DFT results

| compound | symmetry | case | theory | surface energy [J/m²] |
|---|---|---|---|---|
| Cu2KSe2 | I4/mmm, no. 139 | (103) facet | r2SCAN+rVV10 | 0.42 |
| ordered In0.25Ga0.75N | P63mc, no. 186 | (11-20) facet | r2SCAN | 1.76 |
| BiNd2O2 | P-3m1, no. 164 | (01-12) facet | r2SCAN+rVV10 | 1.02 |
| Bi2InRh3 | P-6m2, no. 187 | (10-10) facet | r2SCAN+rVV10 | 1.30 |